Calculated properties

transition-state theory on r2SCAN+rVV10 run on bare cubic TaN(100), distorted, reaction Ru(chd)(CO)3 → Ru(chd)(CO)2* + CO* (Ru(chd)(CO)3 = tricarbonyl(1,3-cyclohexadiene)ruthenium), at a gas pressure of 10 Pa, in a 1.54 nm² simulation cell (remark: this method missed its lab check on sticking probabilities; a structure isn't fully relaxed; the ideal slab's distortion is peculiar to this cell; the product can fall back, so it assumes a further step that takes 1 s; the saddle may be that of another motion) finished: log10(r_net / s⁻¹) per site at 150 °C, competing reactions neglected = -3.5, log10(r_net / s⁻¹) per site at 250 °C, competing reactions neglected = -2.4, log10(r_net / s⁻¹) per site at 350 °C, competing reactions neglected = -1.7, log10(r_net / s⁻¹) per site at 450 °C, competing reactions neglected = -1.2
optB88-vdW//r2SCAN+rVV10 run on hydroxylated (0001) surface of wurtzite ZnO with 5.6 bridging OH groups per nm², reaction [C6H6N]* + Hf(NMe2)4 → NMe2* + [C6H6N]Hf(NMe2)3 (Hf(NMe2)4 = tetrakis(dimethylamido)hafnium) at a full inhibitor layer of aniline (bound by aniline + OH* → C6H6N* + H2O; 4.9 per nm²), less one molecule per cell,, in-plane cell area 1.44 nm² (remark: not checked against measurements; a surface atom is drawn up, over an unknown barrier; other bonds change too; the polar slab has an unscreened field) finished: reaction energy between isolated reactants and isolated products = 2.94 eV
rev-vdW-DF2//r2SCAN+rVV10 run on bare TiN(100) slab, MoO2Cl2 adsorbed on a full inhibitor layer of iodoethane (bound by EtI → C2H5* + I*; 1.7 per nm²), in-plane cell area 1.78 nm² (remark: not checked against measurements) finished: E_ads of the molecule (negative = bound) = -3.13 eV
transition-state theory on r2SCAN+rVV10 run on Cu(111) (clean surface), reaction Ru(EtCp)2 → C14H17Ru* + H* (by C-H scission; Ru(EtCp)2 = bis(ethylcyclopentadienyl)ruthenium) at a full inhibitor layer of butanoic acid (bound by nPrCOOH → C4H7O2* + ½ H2; 6.1 per nm²), at a gas pressure of 10 Pa, in a 1.48 nm² simulation cell (remark: not checked against measurements; a surface atom is drawn up, over an unknown barrier; from a constrained structure, not a true saddle; with estimated vibrations) finished: activation energy for reaction out of the adsorbed state from the Arrhenius equation at 250 °C = 4.14 eV, log10 A (s⁻¹), reaction from the adsorbed state, 250 °C = 13.9, log10 of the forward rate constant from the adsorbed state (s⁻¹) at 250 °C = -26.0, log10 of the reaction probability per impingement at T = 250 °C = -40.3
transition-state theory on optB88-vdW//r2SCAN+rVV10 run on bare C54-TiSi2(001), reaction Ru(C6H6)(chd) → C12H13Ru* + H* (by C-H scission; Ru(C6H6)(chd) = (benzene)(1,3-cyclohexadiene)ruthenium), 1.57 nm² cell, gas at 10 Pa (remark: r2SCAN+rVV10 missed its lab check on sticking probabilities; a higher saddle may lie on the way; the adsorbed molecule has a nearly broken bond; the slab has a lower form) finished: activation energy for reaction out of the adsorbed state from the Arrhenius equation at 250 °C = 0.53 eV, log10 of the forward rate constant from the adsorbed state (s⁻¹) at 250 °C = 9.0
transition-state theory on r2SCAN+rVV10 run on Ru(0001) (clean surface), methoxo(methyl)bis(methylcyclopentadienyl)hafnium adsorbed, in-plane cell area 1.01 nm² (remark: crowded by its periodic images; the adsorbed molecule has a nearly broken bond) finished: Arrhenius E_des for intact molecular desorption at 250 °C = 2.54 eV, lg(A/s⁻¹) for desorption of the undissociated molecule, T = 250 °C = 21.5, common logarithm of k_des in s⁻¹ for the molecularly adsorbed species leaving intact at 150 °C = -8.8, common logarithm of k_des in s⁻¹ for the molecularly adsorbed species leaving intact at 250 °C = -3.0, common logarithm of k_des in s⁻¹ for the molecularly adsorbed species leaving intact at 350 °C = 1.0, common logarithm of k_des in s⁻¹ for the molecularly adsorbed species leaving intact at 450 °C = 3.8
transition-state theory on HSE06-D3(BJ)//r2SCAN+rVV10 run on native oxide of Co metal (wurtzite CoO(0001) model, 5.7 bridging OH groups per nm²), reaction Si(nPr)(OMe)3 → Si(nPr)(OMe)2* + OMe* (Si(nPr)(OMe)3 = trimethoxy(propyl)silane), at a gas pressure of 10 Pa, in a 1.40 nm² simulation cell (remark: r2SCAN+rVV10 missed its lab check on sticking probabilities; a higher saddle may lie on the way; a lower path may exist; includes a rearrangement of the surface; with estimated vibrations) finished: log10 of the forward rate constant from the adsorbed state (s⁻¹) at 250 °C = 5.6
r2SCAN+rVV10 run on Co(0001) (clean surface), reaction C4H7O* + H2O → butanal + OH* at a full inhibitor layer of butanal (bound by butanal → C4H7O* + ½ H2; 6.1 per nm²), in-plane cell area 1.47 nm² (remark: this method missed its lab check on layers' densities and losses; other bonds change too) finished: reaction energy between isolated reactants and isolated products = 0.33 eV, desorption energy of the gaseous by-product = 0.24 eV
optB88-vdW//r2SCAN+rVV10 run on hydroxylated rutile SnO2(110) surface, terminal OH density 4.7 nm⁻² and bridging OH density 4.7 nm⁻², reaction Ru(tmm)(CO)3 → Ru(tmm)(CO)2* + CO (Ru(tmm)(CO)3 = tricarbonyl(trimethylenemethane)ruthenium) at a full inhibitor layer of (dimethylamino)trimethylsilane (bound by SiMe3(NMe2) + H* → SiC3H9* + C2H7N; 2.3 per nm²), less one molecule per cell,, in-plane cell area 1.29 nm² (remark: not checked against measurements; an unconfirmed saddle; sensitive to the slab's thickness) finished: transition-state energy referenced to the reactants at infinite separation = 0.76 eV, E_a from the adsorbed state = 1.64 eV, TS energy on the inhibited surface relative to that on the uninhibited surface, each at its best site = -0.12 eV
transition-state theory on ωB97M-V//r2SCAN+rVV10 run on amorphous WO3 with 4.1 OH per nm² (a model of tungsten's native oxide), reaction C5H13O3Si* + H2 → C5H14O3Si + H* at a full inhibitor layer of trimethoxy(propyl)silane (bound by Si(nPr)(OMe)3 + H* → SiC5H13O2* + CH4O; 2.0 per nm²), 1.46 nm² cell, gas at 10 Pa (remark: r2SCAN+rVV10 missed its lab check on layers' densities and losses; one patch of a glass that a learned potential made; the adsorbed and transition states count from slightly different forms of the surface; the reference surface relaxed to a lower form) finished: activation energy for reaction out of the adsorbed state from the Arrhenius equation at 250 °C = 2.26 eV, log10 of the forward rate constant from the adsorbed state (s⁻¹) at 250 °C = -11.7
transition-state theory on r2SCAN+rVV10 run on W(110) (clean surface), reaction MoCl5 → MoCl4* + Cl* at a full inhibitor layer of aniline (bound by aniline → C6H6N* + ½ H2; 2.7 per nm²), at a gas pressure of 10 Pa, in a 1.48 nm² simulation cell (remark: not checked against measurements; from a constrained structure, not a true saddle; other bonds change too; the inhibitors move aside, over an unknown barrier; with estimated vibrations) finished: log10 of the reverse rate constant in s⁻¹ at 400 °C = 12.3
transition-state theory on ωB97M-V//r2SCAN+rVV10 run on amorphous HfO2 with 6.7×10¹⁴ OH/cm², reaction [C2H4S2]H* + HfCl4 → [C2H4S2]HfCl3* + HCl at a full inhibitor layer of 1,2-ethanedithiol (bound by ethanedithiol + OH* → C2H5S2* + H2O; 3.3 per nm²), less one molecule per cell,, at a gas pressure of 10 Pa, in a 1.19 nm² simulation cell (remark: not checked against measurements; one patch of a glass that a learned potential made; with estimated vibrations) finished: log10 of the forward rate constant from the adsorbed state (s⁻¹) at 250 °C = 0.0
r2SCAN+rVV10 run on GaN(0001) slab in which three of every four top gallium atoms carry OH and the fourth carries H2O, reaction Mo(CO)6 → Mo(CO)5* + CO, in-plane cell area 1.05 nm² (remark: the polar slab has an unscreened field; the slab has a lower form) finished: d_TS(Mo–O) of the bond formed in the reaction = 3.08 Å, d_TS(Mo–C) of the bond cleaved in the reaction = 2.98 Å, lower bound on the imaginary frequency of the transition state = 81 cm⁻¹, zero-point vibrational energy (ZPVE) correction to the transition-state energy vs separated reactants = -0.02 eV
r2SCAN+rVV10 run on amorphous Al2O3 with 7.2×10¹⁴ OH/cm², reaction O-[C3H9Si]* + WOCl4 → O-WOCl3* + [C3H9Si]Cl at a full inhibitor layer of (dimethylamino)trimethylsilane (bound by SiMe3(NMe2) + H* → SiC3H9* + C2H7N; 2.7 per nm²), less one molecule per cell,, in-plane cell area 1.11 nm² (remark: not checked against measurements; one patch of a glass that a learned potential made; the slab has a lower form) finished: transition-state energy referenced to the reactants at infinite separation = 0.06 eV, E_a from the adsorbed state = 1.41 eV, ΔE, separated reactants → adsorbed products = -1.37 eV, reaction energy between isolated reactants and isolated products = -0.79 eV
transition-state theory on rev-vdW-DF2//r2SCAN+rVV10 run on 0.50 ML O/Mo(110) in the (2×1) phase (3-fold hollow sites), HfCl4 adsorbed on a full inhibitor layer of butanethiol (bound by BuSH → C4H9S* + ½ H2; 5.0 per nm²), at a gas pressure of 10 Pa, in a 1.82 nm² simulation cell (remark: not checked against measurements; with estimated vibrations) finished: log10 θ_eq of the intact molecule at 250 °C, neglecting reactions = -9.4
optB88-vdW//r2SCAN+rVV10 run on bare TiC(100) slab, reaction Ru(tmm)(CO)3 → Ru(tmm)(CO)2* + CO* (Ru(tmm)(CO)3 = tricarbonyl(trimethylenemethane)ruthenium) at a full inhibitor layer of butanethiol (bound by BuSH → C4H9S* + H*; 2.5 per nm²), in-plane cell area 1.21 nm² (remark: not checked against measurements; an unconfirmed saddle) finished: transition-state energy referenced to the reactants at infinite separation = -0.06 eV, E_a from the adsorbed state = 0.75 eV, TS energy on the inhibited surface relative to that on the uninhibited surface, each at its best site = 0.40 eV